First-principles data

Calculations on In<sub>2</sub>HgCu<sub>2</sub>SeS<sub>4</sub> (Cm) with PET-OMAD-S (machine-learned potential) yield a formation energy per atom of -0.42 eV/atom.
Calculations on BiInS<sub>2</sub> (R-3m) with PET-OMat-S (machine-learned potential) yield a formation energy per atom of -0.36 eV/atom.